First-principles data

gas-phase dissociative ionization e⁻ + ZrCp2Cl2 → ZrCpCl2⁺ + Cp + 2 e⁻ by PBE0-D3(BJ)//ωB97X-D3(BJ) (remark: not checked against measurements) => 0 K thermochemical limit for the reaction 10.53 eV
gas-phase dissociative ionization e⁻ + P(iPr)Cl2 → P(iPr)Cl⁺ + Cl + 2 e⁻ by PBE0-D3(BJ)//ωB97X-D3(BJ) (remark: not checked against measurements) => 0 K thermochemical limit for the reaction 11.32 eV
electron-impact cracking of PtBr(CO)2 gas to PtBr(CO)⁺ + CO + 2e⁻ by CCSD(T)//ωB97X-D3(BJ) (remark: not checked against measurements) => 0 K thermochemical limit for the reaction 10.51 eV
H⁻ formation from gaseous SbH2 by electron-induced ion-pair dissociation, leaving SbH⁺ by CCSD(T)//ωB97X-D3(BJ) (remark: not checked against measurements) => 0 K thermochemical limit for the reaction 10.48 eV
the gas-phase dissociative ionization e⁻ + MoHCl → MoH⁺ + Cl + 2 e⁻ by r²SCAN-D4//ωB97X-D3(BJ) (remark: not checked against measurements) => 0 K thermochemical limit for the reaction 11.82 eV
HOPO2OH⁺ formation from gas-phase H3PO4 (e⁻ + H3PO4 → HOPO2OH⁺ + H + 2e⁻), parent molecule: phosphoric acid by B2GP-PLYP-D3(BJ)//ωB97X-D3(BJ) (remark: not checked against measurements) => 0 K thermochemical limit for the reaction 15.41 eV
reaction FeO(OH)(g) + e⁻ → FeO⁻(g) + OH(g) by PBE0-D3(BJ)//ωB97X-D3(BJ) (remark: not checked against measurements; a ground state's spin is unsure) => 0 K thermochemical limit for the reaction 2.37 eV
reaction PHF2(g) + e⁻ → PF2(g) + H⁻(g) by CCSD(T)//ωB97X-D3(BJ) (remark: not checked against measurements) => 0 K thermochemical limit for the reaction 2.46 eV
electron-induced heterolytic cleavage of gas-phase CO into the C cation and the O anion by B2GP-PLYP-D3(BJ)//ωB97X-D3(BJ) (remark: not checked against measurements) => 0 K thermochemical limit for the reaction 20.89 eV
gas-phase dissociative electron attachment e⁻ + [Al(NMe2)3]2 → Al(NMe2)3⁻ + Al(NMe2)3 by B2GP-PLYP-D3(BJ)//ωB97X-D3(BJ) (remark: not checked against measurements) => 0 K thermochemical limit for the reaction 2.37 eV
electron-attachment-induced fragmentation of vapor-phase ZrH2Cl2 into ZrHCl2⁻ and neutral H by PBE0-D3(BJ)//ωB97X-D3(BJ) (remark: not checked against measurements; a ground state's spin is unsure) => 0 K thermochemical limit for the reaction 1.54 eV
gas-phase dissociative ionization e⁻ + SnCl3(OiPr) → SnCl2(OiPr)⁺ + Cl + 2 e⁻ by ωB97M-V//ωB97X-D3(BJ) (remark: not checked against measurements) => 0 K thermochemical limit for the reaction 11.70 eV
I⁻ formation from gaseous TaCl3I by electron-induced ion-pair dissociation, leaving TaCl3⁺ by ωB97M-V//ωB97X-D3(BJ) (remark: not checked against measurements) => 0 K thermochemical limit for the reaction 7.50 eV
Cl⁻ formation from gaseous RuHCl by electron-induced ion-pair dissociation, leaving RuH⁺ by ωB97M-V//ωB97X-D3(BJ) (remark: not checked against measurements; a ground state's spin is unsure) => 0 K thermochemical limit for the reaction 8.10 eV
the gas-phase ion-pair formation e⁻ + PtOCl → PtCl⁺ + O⁻ + e⁻ by CCSD(T)//ωB97X-D3(BJ) (remark: not checked against measurements; some of this molecule's thresholds have a large triples correction; a ground state's spin is unsure) => 0 K thermochemical limit for the reaction 12.24 eV
the gas-phase dissociative electron attachment e⁻ + HfCl3(OAc) → HfCl2(OAc) + Cl⁻ by r²SCAN-D4//ωB97X-D3(BJ) (remark: not checked against measurements) => 0 K thermochemical limit for the reaction 1.65 eV